Computed values

Task: estimate the r2SCAN result for Ge<sub>5</sub>Si<sub>3</sub> (Pmm2) (+1.5% biaxial strain in the (100) plane, other dimensions held).
Answer: energy difference ΔE with respect to the unstrained lattice 5.742 meV atom⁻¹ and mean in-plane stress (negative in compression) 3.015 GPa

Q: What does MACE-MPA-0 (machine-learned potential) give for anti-K2NiF4-type Ba<sub>4</sub>OSb<sub>2</sub> (+3% uniaxial strain along [110], other dimensions held)?
A: The energy difference ΔE with respect to the unstrained lattice is 6.018 meV atom⁻¹ and the applied uniaxial stress (σ > 0 for tension) is 1.676 GPa.

Task: estimate the r2SCAN result for a free-standing 2D crystal of S<sub>8</sub>Sn<sub>2</sub>TiZr (+3% biaxial strain in its plane).
Answer: energy difference ΔE with respect to the unstrained lattice 18.43 meV atom⁻¹ and average in-plane stress (tensile positive) 2.474 N/m

Q: What does PBEsol give for CaCu<sub>2</sub>O<sub>4</sub>Sr (P4/mmm) (-3% biaxial strain in the (110) plane, other dimensions held) (remark: doubtful)?
A: The energy difference ΔE with respect to the unstrained lattice is 22.92 meV atom⁻¹.

Task: estimate the PET-OMat-S (machine-learned potential) result for Sr3Zr3Co2Ni2 (Cm) (+0.5% biaxial strain in the (100) plane).
Answer: energy difference ΔE with respect to the unstrained lattice 0.278 meV atom⁻¹ and mean in-plane stress (negative in compression) 0.361 GPa

Task: estimate the MACE-MPA-0 (machine-learned potential) result for SrBi2O6 (P-31m) (+3% uniaxial strain along [0001], other dimensions held).
Answer: energy difference ΔE with respect to the unstrained lattice 3.150 meV atom⁻¹ and applied uniaxial stress (σ > 0 for tension) 1.998 GPa

Task: estimate the PBE+D4 result for BGaNP (P-6m2) (-1.2% biaxial strain in the (0001) plane).
Answer: energy difference ΔE with respect to the unstrained lattice 7.867 meV atom⁻¹ and mean in-plane stress (negative in compression) -7.513 GPa

Q: What does PBE give for Sc2H3P3O9 (P63/m) (+1.5% biaxial strain in the (0001) plane, other dimensions held)?
A: The energy difference ΔE with respect to the unstrained lattice is 0.677 meV atom⁻¹ and the mean in-plane stress (negative in compression) is 0.529 GPa.